W24N47H (C2) was studied in r²SCANh, where its V/N equals 20.0 A^3/atom.
Ni16GaSi31H (Cm) (NM calculation) was studied in r²SCAN, where its V/N equals 12.9 A^3/atom.
Within HSE06+D3, PbCd7Cl12F6 (P312) is found to have a V/N of 21.4 A^3/atom.
Within r²SCAN, Hf3AsN3 (P42/mnm) is found to have a V/N of 15.1 A^3/atom.
Cu2Cd3Ge4S12 (I-4) was studied in r²SCAN, where its V/N equals 22.1 A^3/atom.
Within SCAN, Sr3YAlNb4SiO14 (P2_1) is found to have a V/N of 13.1 A^3/atom.
Mn4GeSi (P4mm) was studied in r²SCAN, where its V/N equals 14.2 A^3/atom.
Ba2La5As4S3 (I4/mmm) was studied in r²SCAN, where its V/N equals 30.0 A^3/atom.